Simulation summary

Al2Ti [Cmmm], (010) slab, 6.1 Å thick film | DFT (PBEsol) | electronic density of states near the Fermi level (within about 0.2 eV) 0.445 states/eV per atom
InTe (indium(II) telluride) [P63/mmc] | DFT (PBEsol) | a 4.255 angstrom | lattice constant c 7.548 angstrom | mass density 6.803 g/cm³ | average distance from each atom to its closest neighbor 3.098 angstrom | average distance between In and its 6 nearest neighbours 3.098 angstrom; vs experiment: InTe (tetragonal, I4/mcm): density 6.29 g/cm³
ordered In0.5Ga0.5Se [P-6m2], neutral Se antisite on the Ga site, simulation box of 32 atoms | DFT (LDA) | total magnetic moment per cell 1 μB | largest on-site spin moment 0.416 μB
SiGe [P1], neutral Ge-on-Si antisite (site 6 of 6), 48-atom cell | DFT (r2SCAN) | mean radial displacement of the defect's first coordination shell (positive outward) 0.039 angstrom | largest atomic shift in the host crystal 0.041 angstrom
beta-Ni2ThP2 | DFT (PBEsol) | volume 14.7 Å3/atom
Ga2NAs [R3m] | DFT (PBEsol) | a 3.577 angstrom | lattice constant c 18.08 angstrom | mass density 5.680 g/cm³ | average distance from each atom to its closest neighbor 2.092 angstrom | min. internuclear distance 1.948 angstrom
2H AlCu3 martensite, (100) slab, 6.3 Å thick film | PET-OMat-S (machine-learned potential) | surface energy 1.36 J/m²
alpha-lithium metagallate, neutral Li antisite on the Ga site, simulation box of 28 atoms | hybrid DFT (HSE06) | calculated largest eigenvalue gap in the neighborhood of the Fermi level 5.377 eV | calculated E_gap (HOMO-LUMO) 0.000 eV | total magnetic moment per cell 2 μB | largest on-site spin moment 0.265 μB; vs experiment: undoped LiGaO2 (orthorhombic, Pna21): band gap 5.6 eV
MoW2S5Se [Cm] | MACE-MPA-0+D3(BJ) (machine-learned potential) | lowest q = 0 optical phonon frequency ν_opt (minus sign if imaginary) 92.01 cm^-1
PdNiSi2 [P21] | DFT (PBEsol) | a 4.502 angstrom | b 4.822 angstrom | lattice constant c 4.658 angstrom | mass density 7.274 g/cm³ | average distance from each atom to its closest neighbor 2.402 angstrom | conventional-cell β 92.33 degrees
W2Ti [Fmmm], (100) slab, 4.8 Å thick film | DFT (PBEsol) (remark: doubtful: it includes the strain energy of another functional's geometry) | surface energy 3.29 J/m²
Al4Ga4Sb7As [R3m] | PET-MAD-S 1.6 (machine-learned potential) | formation energy per atom -0.27 eV per atom
Al3GaPAs3 [R3m], (11-20) slab, 8.0 Å thick film | DFT (PBE) | surface energy 0.69 J/m²
ordered Al0.5Ga0.5N [Cm] | HSE06@PBE | calculated bandgap energy 4.15 eV
vacancy-ordered double perovskite rubidium hexachlorotellurate(IV), (111) slab, 12.2 Å thick film | HSE06@PBE | electron affinity χ 3.20 eV
beta-gallium sesquioxide, (100) slab, 12.1 Å thick film | PBE+D3 | VBM depth below vacuum 6.97 eV
HgCdSeTe [R3m], (11-20) slab, 8.9 Å thick film | rev-vdW-DF2 | electron affinity χ 4.52 eV
ordered Sn0.5Si0.5O2 [C2] | DFT (PBE) | formation energy per atom -1.98 eV per atom
ferroelectric lithium metaniobate [R3c], (11-20) slab, 10.3 Å thick film | RPBE (remark: doubtful: it includes the strain energy of another functional's geometry) | surface energy 0.64 J/m²
alpha-cristobalite SiO2 [P41212], (001) surface, 8.8 Å film | DFT (PBEsol) | VBM depth below vacuum 8.15 eV; vs experiment: SiO2 (amorphous): ionisation energy 9.4 eV
VNb4Ta3C2N6 [Cm] | DFT (r2SCAN) | formation energy per atom -1.07 eV per atom
fcc iridium, (110) slab, 6.8 Å thick film | revPBE | calculated bandgap energy 0.00 eV; vs experiment: bulk Ir (fcc, Fm-3m): band gap 0 eV (a metal, no gap)
Ge2SnN4 [R3m] | DFT (PBEsol) (remark: doubtful) | mean clamped-ion dielectric constant 7.671 | n_avg (long-wavelength limit, mean over directions) 2.770
Pb2Pd [I4/mcm], Pt-on-Pd substitution, 1-in-8 replacement | DFT (r2SCAN) | electronic density of states near the Fermi level (within about 0.4 eV) 0.455 states/eV per atom